Simulation summary

alpha-AsMn (P6$_{3}$/mmc)
functional: r2SCAN
modulus of rigidity: 45 GPa
modulus of elasticity in tension: 110 GPa

AsSb$_{3}$Te$_{2}$ (P$\bar{3}$m1)
functional: r2SCAN+D4
modulus of rigidity: 22 GPa
modulus of elasticity in tension: 55 GPa